First-principles data

cubic InP (F-43m, cubic), indium on the phosphorus site (In_P), charge +2, spin 1, about C3v symmetry, nucleus: In with 4 In at 2.85 to 3.34 Å, part of the defect and with the most spin
functional: PBEsol on HSE06 geometries
remark: the ground state is unsure
net spin on the atom (in its Voronoi cell): 0.557 electrons

SrVO3(001)/wz-GaN(0001)/SrVO3(001) heterostructure in short circuit with SrO electrode termination at both interfaces, 8 cation planes thick, cubic perovskite SrVO3 strained to fit the film, abrupt single-domain model, at the interface that the polarization points toward
functional: r2SCAN+rVV10
remark: not checked against measurements; an electrode reconstructed
distance from the film's outermost cations to the electrode's first plane: 2.37 Å
buckling of the electrode's first plane: 0.80 Å
Bader charge of the nearer half of the electrode: -1.58 e/nm²
mean Bader charge of the film's outermost N: -1.60 e
greatest height of the film's N beyond its outermost cations: -0.31 Å

sapphire (Al2O3), calcium–nitrogen defect pair (Ca_Al–N_O), most stable geometry for each charge state
functional: HSE06
remark: not checked against measurements
relaxation volume (charge -1, Fermi level at the valence band top): 15.0 Å³
relaxation volume (charge -1, Fermi level at the conduction band bottom): 6.8 Å³

aqueous Ge-O scission with HCl as the etching species (Ge(OGeH3)2(OH)-OGeH3 cluster for GeO2), associative mechanism, 3 additional explicit waters, preformed etchant complex at 1 mol/L
functional: ωB97M-V/C-PCM//B3LYP-D4
remark: this method missed its lab check; the change with temperature is unreliable
log10 of the Eyring rate per bond in s⁻¹ (80 °C, 1 mol/L of preassociated etchant): 8.8

substitutional Ti at the Co site 1.9 Å below the Co/Si-terminated CoSi2(110) surface, optimized geometry has Ti off its nominal site
functional: rev-vdW-DF2
remark: this method missed its lab check on pure metals; metastable, as the impurity lies lower away from the site; reference state: metastable, as the impurity lies lower away from the site
segregation energy (from the like site 3.8 Å deep, negative if this site is favored): -0.63 eV

m-HfO2(-111) surface with mixed hydroxylation, 2.3 bridging and 2.3 terminal OH per nm², reaction O-H* + Mn(iPr-amd)2 → O-Mn(iPr-amd)* + HiPr-amd (first ligand exchange; iPr-amd = N,N'-diisopropylacetamidinato), lateral cell area of 1.31 nm²
functional: RPBE//r2SCAN+rVV10
remark: not checked against measurements
adsorption energy before reaction (negative if bound): 1.68 eV
reaction energy (from the separated reactants to the separated products): 0.83 eV
reaction energy (from the separated reactants to the separated products, at the best site found): 0.80 eV
reaction energy (from the separated reactants to the adsorbed products, before desorption): 1.39 eV
desorption energy of the gaseous product: -0.56 eV

ferroelectric o-phase (Pca21) ZrO2 (001) layer between two grounded Ru (0001) contacts, 8-cation-layer monodomain film, sharp interfaces, hcp Ru electrodes strained to the film lattice, P referenced to cubic fluorite
functional: r2SCAN+rVV10
remark: not checked against measurements; the electrode is strained by up to 5.5%
out-of-plane electric field in the film (negative if it opposes the polarization): 2.7 MV/cm

MgBr2 (top)/GaSe (bottom) bilayer with antiparallel orientation and AbbA BaC stacking, site order bottom to top, uppercase = anion, coherently strained layers
functional: HSE06-D3(BJ) on r2SCAN+rVV10 geometries
remark: not checked against measurements
electrostatic potential step (vacuum above minus below): 83.4 mV